Computed values

a (110)-oriented VRuCoGa surface (space group P4mm, no. 99) (6.3 Å thick) was studied in rev-vdW-DF2, where its calculated band gap equals 0.00 eV.
CaBi2O6 (space group P42/mnm, no. 136) was studied in hybrid DFT (HSE06), where its calculated widest gap near the Fermi level equals 1.045 eV and its calculated gap between filled and empty levels equals 1.045 eV.
Within DFT-PBEsol, Mg2BeRh5B2 (space group P4/mbm, no. 127) is found to have a density of states within about 0.4 eV of the Fermi level of 0.354 states/eV per atom.
Within DFT-PBEsol, YIn2SnSe4 (space group P2/m, no. 10) is found to have a density of states within about 0.4 eV of the Fermi level of 0.332 states/eV per atom.
Within r²SCAN+rVV10, Ge2Te (space group P21/m, no. 11) is found to have a density of states within about 0.4 eV of the Fermi level of 0.140 states/eV per atom, a shear modulus (Hill average) of 21.47 GPa, a Young's modulus (Hill average) of 53.89 GPa and a Poisson's ratio (Hill average) of 0.255.
a (11-20)-oriented Na2ScO6I surface (space group R-3, no. 148) (11.0 Å thick) was studied in DFT (r2SCAN), where its ionization energy equals 6.49 eV.
Within DFT (r2SCAN), Zn_{Cd} (site 1 of 5) in ordered CdS0.2Se0.8 (space group Cm, no. 8) (site fraction 1/15) is found to have a lattice constant a of 14.19 Å, a lattice constant b of 4.283 Å, a lattice constant c of 10.48 Å, a mean distance from the doped site to its 4 nearest neighbours of 2.447 Å and a change in volume per atom of -1.648 %.
Within DFT (r2SCAN), Mn_{Ti} in corundum-type dititanium trioxide (site fraction 1/16) is found to have a lattice constant a of 5.095 Å, a lattice constant c of 13.81 Å, a mean distance from the doped site to its 6 nearest neighbours of 2.128 Å and a change in volume per atom of 0.297 %.
VTaMo2O10 (space group P4mm, no. 99) was studied in DFT (r2SCAN), where its density of states within about 0.4 eV of the Fermi level equals 0.261 states/eV per atom, its spin polarisation near the Fermi level equals 3.61 % and its largest spin moment on one atom equals 0.749 μB.
Within DFT (r2SCAN), Cu5In (space group P-62m) is found to have a volume of 13.0 Å³/atom.
A two-dimensional crystal of Hf2TaSe4Te2 (space group C2/m, no. 12) (1L) was studied in r²SCAN+D3(BJ), where its energy of formation equals -1.02 eV/atom.
Ni substituting for Au in Y2Rh3Au (space group R-3m) (1 in 4) was studied in hybrid DFT (HSE06), where its substitution energy equals 0.16 eV.
a (001)-oriented ZrRuIn surface (space group Cmcm, no. 63) (11.0 Å thick) was studied in WC (remark: doubtful: it includes the strain energy of another functional's geometry), where its surface energy equals 1.80 J/m2.
Within DFT (LDA), Ti4SiC2 (space group Cmcm, no. 63) is found to have a volume of 12.1 Å³/atom.
A two-dimensional crystal of SnHgSe2 (space group R3m, no. 160) (1L) was studied in r²SCAN+D3(BJ) (remark: doubtful), where its electron affinity equals 4.32 eV.
a (110)-oriented TaPt8 surface (space group I4/mmm, no. 139) (11.8 Å thick) was studied in DFT (r2SCAN), where its work function equals 5.35 eV.